With SevenNet-0 (machine-learned potential), we obtain for a ruthenium-for-iron substitution in orthorhombic MnFe2Ga3 in No. 65 (1 of 12 replaced) a substitution energy of -0.26 eV.